Calculated properties

formula	system	theory	remark	result
amorphous In-Ga-Zn oxide (In:Ga:Zn = 3:2:1)	Ga atom (with a share of the trapped electrons; neighbours O at 1.86, 1.89 and 1.95 Å; nearest metal Zn at 2.71 Å; 1.67 Å from the defect) at an O vacancy (charge 0; the missing O was bonded to 2 In, 1 Ga and 1 Zn; nearest metals Zn at 1.5 Å, Ga at 1.7 Å, In at 2.2 Å, In at 2.7 Å and In at 3.2 Å)	r²SCAN	a learned potential made the glass	number of s electrons gained within the atom's sphere on introducing the defect 0.07
bare (110) surface of RuAl	ordered monolayer of the thiol C6H5F9S (R-SH → RS* + ½ H2, R = 1H,1H,2H,2H-perfluorohexyl), 2.66 molecules per nm², 1 per cell	optB88-vdW on rev-vdW-DF2 geometries	this kind of calculation missed its lab check; r2SCAN+rVV10's magnetism here may be an artefact; such changes were mostly too negative; noisy by about 0.05 eV	work function change upon coating 0.12 eV
bare C54-TiSi2(001)	Cl atom (bonded to Ti of the surface) of reacted SiMe2Cl2 (split into C2H6ClSi (on Si and Ti) and Cl (on Ti)), coverage 0.64 per nm²	r2SCAN on r2SCAN+rVV10 geometries	the thin slab distorts; the surface is metastable, as it has a lower form; other products may be lower	atoms-in-molecules (AIM) charge on Cl in the ground state -0.66 e; Q_Bader of Cl (final state, incl. core-hole charge) -0.02 e; screening electrons gained by the adsorbate with the core hole (Bader count, which overstates charge transfer) 0.43
GaAs(110) surface with every topmost Ga capped by one OH and every topmost As by one H	surface O atom (bonded to H and Ga, and to Zn of the adsorbate; level with the adsorbate-free surface's top heavy atom) beside the adsorbed product of the step O-H* + ZnEt2 → O-ZnEt* + C2H6, coverage 0.74 per nm²	PBEsol ΔSCF on r2SCAN+rVV10 geometries	its lab check passed, but had no case like this; the surface is metastable, as it has a lower form; the product may have lower forms	BE(O 1s) relative to E_vac of the surface prior to adsorption (single-line experimental calibration) 536.27 eV